Simulation summary

* C3Mo2W (P-6m2), neutral vacant molybdenum site, 24-atom cell, from the pure elements: DFT-PBEsol defect formation energy 6.38 eV
* Mg3CdH6F2 (Amm2): GLLB-SC calculated band gap 5.30 eV
* ordered Al0.5Ga0.5P (P-4m2): DFT-PBEsol (remark: doubtful: it includes the strain energy of another functional's geometry) energy of mixing from AlP and GaP in the F-43m structure 3.802 meV/atom
* YTaSe2S4 (Pm): SevenNet-0 (machine-learned potential) (remark: doubtful: it includes the strain energy of another functional's geometry) energy of formation -0.94 eV/atom